Computed values

DFT (r2SCAN) predicts that the 193Ir Mössbauer spectrum of CoIrSe6 in P-1 has a Mössbauer quadrupole splitting of iridium of 1.42 mm/s, an electric field gradient Vzz at Ir of 8.50 ×10²¹ V/m² and an EFG asymmetry parameter η at the Ir site of 0.72.

DFT (r2SCAN) predicts that Rh2Si in Pnma has a lowest principal unscreened plasma frequency of 2.89 eV.

r2SCAN with HSE06 band edges predicts that Ta-site W in weberite-type Y3TaO7 in C2221 (remark: further charges may be stable) has a ZPL for capture of a valence-band hole (initial charge state 0) of 3.51 eV, a structural relaxation energy after a defect of charge 0 captures a hole of 1.04 eV, an average vibrational quantum for hole capture by a center of charge 0 of 75 meV, a lower-bound estimate of the Huang–Rhys parameter S for hole trapping in charge state 0 of 13.8, a classical barrier height Eb for nonradiative h⁺ capture at q = 0 of 1.46 eV and an emission maximum assuming radiative hole capture by a center of charge 0 of 2.47 eV.

DFT (r2SCAN) gives BaAu2As2 in C2/m a magnitude of e²qQ/h at the Au site of 104 MHz and a position of the highest-frequency peak in the gold NQR spectrum of 53.2 MHz.

r2SCAN with HSE06 band edges gives O-site Cl in thulium titanate in Fd-3m (site 48f at 0.42 0.12 0.12, in the growth that favours it most) (remark: further charges may be stable) an energy of defect formation with the Fermi level at the gap centre of 1.06 eV.

DFT (r2SCAN) gives Ba2Ir3AuSn4 in P-4m2 an electric field gradient Vzz at Au of 15.2 ×10²¹ V/m² and an EFG asymmetry parameter η at the Au site of 0.00.

r2SCAN+rVV10 shifted to the HSE06 gap gives C15H12F3N3 in P-1 a νd of 10.

DFT (r2SCAN) predicts that Ag2AuF in P4/mmm has an electric field gradient Vzz at Au of 6.68 ×10²¹ V/m², an EFG asymmetry parameter η at the Au site of 0.00, a magnitude of e²qQ/h at the Au site of 88.4 MHz and a position of the highest-frequency peak in the gold NQR spectrum of 44.2 MHz.

DFT (r2SCAN) gives Nb2Mn3Pt in P63/mmc an electric field gradient Vzz at Pt of -6.54 ×10²¹ V/m² and an EFG asymmetry parameter η at the Pt site of 0.65.

r2SCAN+rVV10 predicts that the tetragonal TaP(001)/tetragonal BaHfN2(001) interface (remark: this method failed a lab check: work of separation) has a work of separation (WoS) of 0.70 J/m^2.

DFT (r2SCAN) predicts that Ti2Mn3Al in P63/mmc (remark: The state that began with all its spins parallel has lost its moments, and lies 181 meV per spin above this order in r2SCAN, which is far more than parallel spins do in the model. So its spins don't follow the model, and none of these values can be relied on) has a mean spins by Hirshfeld partitioning (Mn) of 2.85 μB.

DFT (r2SCAN) gives LiSr2Pd4As3 in P-4m2 a T_lum (film thickness 10 nm) of 42 %.

hybrid DFT (HSE06) predicts that H at an interstitial site in BeCdSn2As4 in I-4 has a trap level Et − Ev (+1/−1) of 0.70 eV and a trap depth Ec − Et (+1/−1) of 0.14 eV.

DFT (r2SCAN) predicts that CoAuSb2 in P-3m1 has an electric field gradient Vzz at Au of -18.8 ×10²¹ V/m² and an EFG asymmetry parameter η at the Au site of 0.00.

DFT (r2SCAN) predicts that CaGa2As2O7 in R32 has a r.m.s. amplitude of thermal vibration of O along the c-axis at T = 298 K of 0.129 Å and a u_rms,⊥c(O, 298 K) of 0.130 Å.

hybrid DFT (HSE06) predicts that H at an interstitial site in half-Heusler ScNiSb has a trap level Et − Ev (+1/−1) of 0.23 eV and a trap depth Ec − Et (+1/−1) of 0.16 eV.